MgYZnGa in F-43m, on the lattice of MgYAuGa by PET-MAD-S 1.6 (machine-learned potential) → minimum optical phonon frequency ω_min at the Γ point (imaginary modes negative) 104.0 1/cm